{"formula": "AlCl3", "case": "two-dimensional crystal, +2% biaxial strain in its plane", "xc": "PBEsol", "ionization potential (IP) [eV]": 7.9}